First-principles data

Q: What does PBEsol give for monoclinic CdMg$_{3}$O$_{6}$Zn$_{2}$ (Pm) (-1.6% uniaxial strain along [010])?
A: The energy relative to the unstrained cell is 1.117 meV/atom and the uniaxial stress, positive in tension is -1.716 GPa.

Experimentally, unstrained SeZn (wurtzite, P63mc) has a band gap of 2.8 eV (0 K, direct).
Q: What does HSE06@PBE give for wurtzite SeZn (P6$_{3}$mc) (+1.6% uniaxial strain along [0001])?
A: The calculated band gap is 2.1 eV.

Task: estimate the LDA result for 2H-Ge (-2.4% biaxial strain in the (0001) plane).
Answer: energy relative to the unstrained cell 15.45 meV/atom and mean in-plane stress, positive in tension -4.980 GPa

Q: What does PBE give for tetragonal AlAs$_{3}$Ga$_{2}$ (I$\bar{4}$m2) (+2% biaxial strain in the (001) plane)?
A: The calculated smallest direct gap is 0.356 eV.